CuAu-ordered InGaSb2, +1.2% strain applied along the [100] axis by PBEsol (remark: without LO-TO splitting) → highest Γ-point phonon frequency 201 1/cm
LaSc2SbO6 [R32] by MACE-MPA-0 (machine-learned potential) → ΔH_f -2.99 eV/atom
Sn2SeTe [R-3m], +3% strain applied along the [1-100] axis by PBE → a-axis lattice constant 4.503 Å, c-axis length 42.56 Å, density ρ 6.028 g/cm3, avg. NN distance r_NN 3.099 Å, shortest center-to-vertex distance in the Sn coordination polyhedron 3.043 Å, longest Sn bond length in the first coordination shell 3.206 Å
TaNbN2 [P4/mmm] by PET-MAD-S 1.6 (machine-learned potential) → ΔH_f -1.06 eV/atom
EuPdPtAs2 [P4/nmm], +3% biaxial strain in the (001) plane by SevenNet-0 (machine-learned potential) → E_strained − E_unstrained 6.733 meV atom⁻¹, mean in-plane stress (negative in compression) 1.685 GPa
ScTlS2 [P63/mmc], biaxially strained by +2% in the (10-10) plane by PBEsol → frequency of the lowest Γ-point optical mode (negative values denote imaginary frequencies) 30.97 1/cm, average electronic part of the relative permittivity 9.232, static refractive index n(0) averaged over directions 3.038
BaSrZr2O6 [P4/mmm] by HSEsol → computed smallest direct gap 4.802 eV
Ti3PtSi4 [P21/m], -1.2% strain applied along the [100] axis by PET-MAD-S 1.6 (machine-learned potential) → average volume per atom 14.8 Å³ per atom